kinetic Monte Carlo on BEEF-vdW (Quantum ESPRESSO) gives the oxygen left on a one-atom-thick molybdenum overlayer on the (110) face of tungsten by an exposure of 30 L to O₂ at 200 K an O coverage of 0.99 ML.